We ran PBEsol on trigonal Ta2WMoC4 (space group P3m1) and found that its stiffness matrix element C33 is 861.0 GPa, its stiffness matrix element C44 is 176.4 GPa, its Hill-averaged Poisson ratio is 0.250, its vL (polycrystal) is 6.840 km/s, its speed of sound (shear waves, polycrystal) is 3.948 km/s and its Debye temperature ΘD from the average sound velocity is 591.5 K.
When monoclinic Cs4ZnCdSb2H2 (space group Pm) is calculated with PET-OMat-S (machine-learned potential), the speed of sound (shear waves, polycrystal) is 1.220 km/s and the Debye temperature ΘD from the average sound velocity is 119.5 K.